Q: What does r2SCAN50 give for Cd₂Zn₃S₂Se₃ [R3m]?
A: The theoretical band gap Eg is 4.32 eV.

Q: What does r2SCAN0 give for Ba₂AlBiO₆ [Fm3̄m]?
A: The theoretical band gap Eg is 2.53 eV.

Task: estimate the hybrid DFT (HSE06) result for Cd₅HgSe₄Te₂ [P3m1] (under uniaxial strain of +4.5% in the [112̄0] direction).
Answer: theoretical band gap Eg 0.45 eV

Q: What does hybrid DFT (HSE06) give for Be₄Te₃Se [Amm2]?
A: The theoretical band gap Eg is 2.53 eV.